{"formula": "Hf2CSn MAX phase", "case": "neutral antisite Hf on the Sn sublattice, 32-site supercell", "xc": "r2SCAN meta-GGA", "mean radial displacement of the defect's first coordination shell (positive outward) [angstrom]": 0.012, "maximum atomic displacement in the host lattice [angstrom]": 0.057}
{"formula": "anti-PbCl2-type dirubidium sulfide", "case": "neutral Rb vacancy defect (3-fold site), 24-site supercell", "xc": "GGA-PBEsol", "mean radial displacement of the defect's first coordination shell (positive outward) [angstrom]": 0.256, "maximum atomic displacement in the host lattice [angstrom]": 0.326}